Q: What does r²SCAN+rVV10 give for MoO2 (R3m)?
A: The magnetic moment is 0.0 μB per atom.

Task: estimate the DFT-r2SCAN result for Ni₄RuAlTe₂ (I4/mmm, #139).
Answer: volume 17 Å³ per atom

Q: What does r²SCAN+U give for Fe₂W₂MoO₁₂ (Pbcn, #60)?
A: The shear modulus is 30 GPa and the Young's modulus is 70 GPa.

Task: estimate the the study of doping limits (r²SCAN+rVV10, against HSE06's band edges) result for Ba₂SiTe₄ (P2₁/m, #11).
Answer: n-type doping limit below the conduction-band bottom 0.61 eV

Task: estimate the r²SCAN+rVV10 result for francium oxide (Pnma, #62).
Answer: magnetic moment 0.0 μB per atom

Q: What does r²SCAN+rVV10 give for the (11-23) surface of Li3Sr2Bi (R-3m)?
A: The surface energy is 0.5 J/m².

Task: estimate the G0W0 from r²SCAN (with r²SCAN's spin-orbit coupling added) result for Al2GeS4 (P-3m1).
Answer: theoretical least direct gap by G0W0 with spin-orbit coupling 3.09 eV and theoretical excess of the least direct gap over the band gap by G0W0 with spin-orbit coupling 0.75 eV

Q: What does DFT-PBEsol give for La₆IrGa₂(101̄0) surface (P6̄2m, #189)?
A: The surface energy is 0.9 J/m².